First-principles data

According to rev-vdW-DF2, SiClF2* ⟶ SiF2* + Cl* on the Si-terminated ZrSi2(021) surface (c < a < b) has a Si-Cl distance in the transition state (breaking bond) of 2.80 Å, a magnitude of the transition state's imaginary frequency (rigid slab) of 36 cm-1, a net Bader charge on the adsorbate in the transition state of -0.72 e and a zero-point correction to the forward barrier of -0.03 eV.